DFT results

[DFT-PBEsol] Y2CuAgSn in Amm2, no. 38: incompressibility = 78 GPa
[DFT (LDA)] Zn2SSe in P3m1, no. 156: cell volume per atom = 20.5 Å³/atom
[DFT-PBEsol] KCuC2 in P4/mmm, no. 123: incompressibility = 36 GPa
[DFT-r2SCAN] Hg6S5Se in P3m1, no. 156: heat of formation = -0.23 eV per atom
[PET-OMAD-S (machine-learned potential)] scheelite ZrGeO4, at p = 5 GPa: Voigt–Reuss–Hill shear modulus = 93.74 GPa, VRH-averaged elastic modulus E = 248.8 GPa, c11 = 422.3 GPa, c12 = 188.6 GPa, c13 = 150.6 GPa, c33 = 353.2 GPa
[HSE06+D3(BJ)] Ca2LaP2 in R-3m, no. 166 (remark: without LO-TO splitting): ω_max(Γ) = 307 cm⁻¹
[BLYP] InGa2As3 in I-4m2, no. 119: cell volume per atom = 27.5 Å³/atom
[PET-MAD-S 1.6 (machine-learned potential)] RbLiHfF6 in P312, no. 149: c44 = 14.35 GPa, ν_VRH = 0.301, speed of sound (longitudinal, polycrystalline) = 3.325 km/s, vt (polycrystal) = 1.775 km/s, θD from the mean sound velocity = 229.7 K
[DFT (LDA)] LaMo2Ge2C in P4/mmm, no. 123: near-Fermi-level density of states (DOS, window half-width ≈ 0.2 eV) = 0.544 states/eV per atom
[PBEsol+D3(BJ)] Mg5SeS2Te2 in Imm2, no. 44: harmonic average of the effective mass of holes over crystal directions = 0.515 mₑ, ΔH_mix relative to Mg5Se3Te2 (Imm2) and Mg5S3Te2 (Imm2) = 1.752 meV per atom
[DFT-r2SCAN] Ti3RhMnCo in I4/mmm, no. 139: ΔH_mix relative to Ti3RhCo2 (P4/mmm) and Ti3RhMn2 (P4/mmm) = -6.258 meV per atom, ν_VRH = 0.295, speed of sound (longitudinal, polycrystalline) = 6.421 km/s, vt (polycrystal) = 3.462 km/s, θD from the mean sound velocity = 481.7 K
[DFT-PBEsol] Mg3Cd2ZnSe6 in P3m1, no. 156 (remark: without LO-TO splitting): ω_max(Γ) = 313 cm⁻¹
[DFT-r2SCAN] RbMgBiBr6 in P312, no. 149 (remark: without LO-TO splitting): ω_max(Γ) = 234 cm⁻¹
[DFT-HSE06] Cu2TiAs2 in P-3m1, no. 164: heat of formation = -0.43 eV per atom
[PBE0] BeAg2SnTe3Se in P1, no. 1: calculated energy band gap = 1.94 eV
[DFT-r2SCAN] TiTa2Mo6 in P-31m, no. 162: cell volume per atom = 16.1 Å³/atom